We ran LAK on r²SCAN geometries on an O atom (bonded to 1 In, 2 Ga and 1 Zn; 2.61 Å from the defect) at an O vacancy holding one H (charge -1; as H on metal; the missing O was bonded to 3 In and 1 Zn; nearest metals Zn at 1.7 Å, In at 2.0 Å, In at 2.3 Å, In at 2.3 Å and Zn at 3.0 Å) in amorphous InGaZnO4 (remark: such values missed their lab check; a learned potential made the glass; it may ionize in a larger cell; metals trap two of the electrons, and in HSE06 such forms are almost never as stable as charge +1) and found that its quadrupole coupling C_Q of ¹⁷O is 0.93 MHz.